DFT results

Calculations on Zr substituting for Hf at the 180° domain wall on (010) in ferroelectric orthorhombic (Pca2_1) Hf₀.₅Zr₀.₅O₂ (with the tetragonal pattern reversed and the polar layers in register, which is locally Pbca, cations ordered in planes that alternate along c, at +1% biaxial strain across the polar axis, charge 0, defect at (0, 0, 0) of the non-polar parent's cell, one defect per 53 Å² of wall) with r2SCAN+rVV10 yield a shortest bond length of Zr at its most favorable position at the domain wall of 2.06 Å, a Bader atomic charge of Zr in the minimum-energy configuration at the domain wall of 2.69 e, a shortest bond distance around Zr in the more stable domain of 2.05 Å and a q_Bader(Zr) in the preferred domain of 2.69 e. With r2SCAN+rVV10, we obtain for Zr substituting for Hf at the 180° domain wall on (100) in ferroelectric orthorhombic (Pca2_1) HfO₂ (no sign change of the tetragonal X_2⁻ mode, polar layers in register, net charge 0, defect at fractional position (0, 0, 0) of the nonpolar parent, wall area 51 Å² per defect) a shortest bond length of Zr at its most favorable position at the domain wall of 2.04 Å, a Bader atomic charge of Zr in the minimum-energy configuration at the domain wall of 2.70 e, a shortest bond distance around Zr in the more stable domain of 2.03 Å and a q_Bader(Zr) in the preferred domain of 2.69 e.